formula  space group  case  method  remark  result
InGaZnO4  #10  complex of In-site Hf and a vacant Zn site, cations ordered, energetically most favourable configuration at each charge  DD-r2SCAN  not checked against measurements  minimum principal component of the elastic dipole tensor, charge state -1, Fermi level at the valence band maximum (positive for expansion) -6.6 eV; middle eigenvalue of the elastic dipole tensor, charge state -1, EF at the valence band maximum (positive for lattice expansion) -0.4 eV; maximum eigenvalue of the elastic dipole tensor Pij for q = -1 and EF = E_VBM (positive = expansive) 2.3 eV
OH on the Al/Rh-terminated (110) surface of RhAl  -  -  optB88-vdW//rev-vdW-DF2  the same calculation in rev-vdW-DF2 missed its lab check  formation energy ΔEf with respect to gaseous H2O and H2 -0.76 eV
phosphosilicate glass (P/Si molar ratio 0.125, simulated as Si32P4O74)  -  reaction P=O + H2O → P(OH)-OH of one molecule with one P=O bond, at one 1.45 Å bond picked for a low transition state, with the attacked P bonded to 4 O, and the double bond's O to 1 P, with the molecule beside it, before it reacts  r2SCAN+rVV10  the glass is a bond-switching model  distance from the attacked P to the double bond's O 1.46 Å; separation between the P under attack and the incoming molecule's O 3.24 Å; distance between the O of the molecule and the transferred H 0.98 Å; distance from the double bond's O to the transferred H 1.75 Å
isolated neutral Ti–Te atom pair  -  lowest state found, referenced to the free atoms  scalar-relativistic r2SCAN  not checked against measurements; r2SCAN's free Ti atom has a configuration that isn't the lowest in CCSD(T)  interaction energy at a separation of 1.6 Å 13.85 eV; interaction energy at a separation of 1.8 Å 3.682 eV; interaction energy at a separation of 2 Å -1.128 eV; interaction energy at a separation of 2.2 Å -3.129 eV
amorphous 10:1:1 indium-gallium-zinc oxide  -  O atom (bonded to 4 In; 3.04 Å from the defect) at an O vacancy (charge 0; the missing O was bonded to 3 In; nearest metals In at 1.8 Å, In at 2.3 Å, In at 2.3 Å, In at 3.1 Å and In at 3.6 Å)  LAK on r2SCAN geometries  such values missed their lab check; a learned potential made the glass; it may ionize in a larger cell  NQCC C_Q for ¹⁷O 3.24 MHz
pseudomorphic Nb/TaC(100) with a clean substrate surface  -  -  rev-vdW-DF2  the same calculation in r2SCAN+rVV10 missed its lab check on wetting; a stack has a lower form in a 2×2 cell  differential formation energy per atom of monolayer 2 (reference: unstrained bulk metal) 0.18 eV; differential formation energy per atom of monolayer 3 (reference: unstrained bulk metal) -0.23 eV
amorphous SiO2 with 4.1 OH per nm²  -  reaction [C2H3O2]* + Hf(MeCp)2Me(OMe) → Me* + [C2H3O2]Hf(MeCp)2(OMe) (Hf(MeCp)2Me(OMe) = methoxo(methyl)bis(methylcyclopentadienyl)hafnium) at a full inhibitor layer of acetic acid (bound by AcOH + OH* → C2H3O2* + H2O; 3.4 per nm²), 1.45 nm² cell  optB88-vdW//r2SCAN+rVV10  not checked against measurements; one patch of a glass that a learned potential made; the slab has a lower form  reaction energy from the separated reactants to the adsorbed products -1.88 eV
Ru(0001), with a quarter layer of O in hcp hollows (2×2)  -  etch step *Ru + *OH + HF(g) → *Ru-F + H2O(g) (HF turning OH into H2O; once the site has reacted with 1 HF), 1.01 nm² cell  RPBE//r2SCAN+rVV10  not checked against measurements  adsorption energy of the reactant in the initial state, negative when bound 0.31 eV; reaction energy from the separated reactants to the separated products 0.09 eV; ΔE_rxn (separated reactants → separated products, most favourable site found) 0.09 eV; ΔE from separated reactants to adsorbed products, prior to desorption -0.66 eV